Simulation summary

Ti diffusion along the Σ5(310)[001] symmetric tilt GB in bcc Mo
functional: DFT-PBEsol
remark: the same calculation in r2SCAN missed its lab check
solute segregation energy from the preferred site in bulk molybdenum (negative for binding): 0.06 eV